According to r²SCAN+rVV10, S in P3_121, #152 has a smallest sulfur–sulfur separation d_min of 2.07 angstrom.